DFT results

compound & space group & case & method & result & experiment \\
\hline
δ-MoN & P63mc & ε_biax = -1.5% in the (0001) plane & rev-vdW-DF2 & DOS near EF (about ±0.4 eV) 0.407 states/eV per atom & - \\
HfGeZrTiO8 & I-4 & - & PBEsol & V/N 10.4 A^3/atom & - \\
TiO2 & C2221 & - & PBE & density 1.788 g/cm3; mean nearest-neighbour (NN) spacing 1.819 Å; cell length a 5.945 Å; cell length b 10.30 Å; lattice parameter c 9.693 Å; average distance from the Ti site to its 4 nearest neighbors 1.819 Å & TiO2 (tetragonal): density 4.23 g/cm³ (298 K) \\
HfSi2N4 & I-42d & - & HSE06@PBE & calculated direct gap Eg,dir 4.571 eV & - \\